{"formula": "Tl2ThSnTe4", "sg": "Imma", "xc": "r2SCAN+rVV10", "magnetic moment [μB/atom]": 0.00}
{"formula": "KNa2AlH6", "sg": "R3", "xc": "GGA-PBEsol", "magnetic moment [μB/atom]": 0.00}
{"formula": "Y2NS", "sg": "R-3m", "xc": "r²SCAN", "magnetic moment [μB/atom]": 0.00}
{"formula": "RbNaTe", "sg": "P6_3/mmc", "xc": "HSE06+D3", "magnetic moment [μB/atom]": 0.00}
{"formula": "NaNO3", "sg": "R3m", "xc": "r²SCAN", "magnetic moment [μB/atom]": 0.00}
{"formula": "Si2N2IBr", "sg": "C2", "xc": "r2SCAN+rVV10", "magnetic moment [μB/atom]": 0.00}
{"formula": "Ba2BiInO6", "sg": "Fm-3m", "xc": "rev-vdW-DF2", "magnetic moment [μB/atom]": 0.00}
{"formula": "niobyl phosphate (NbO(PO4))", "sg": "P4/n", "xc": "r²SCAN", "magnetic moment [μB/atom]": 0.00}